Crystal, Space group, Method, net magnetic moment μ [Bohr magnetons per atom]
GeSi2O6, I-42d, DFT-PBE, 0.0
NaLu2TaO6, R3, r2SCAN+rVV10, 0.0
Li3Mn(CN2)N, P4/nmm, r2SCAN+rVV10, 0.0
Bi, P6/mmm, r2SCAN+rVV10, 0.0
K3Fe2Cl9, C2, r2SCAN+U, 0.0
Cs2Pd, P63/mmc, DFT-PBE, 0.0
Zr5Ge3, P63/mcm, DFT-r2SCAN, 0.0
CuAlGeS4, Imma, DFT-r2SCAN, 0.0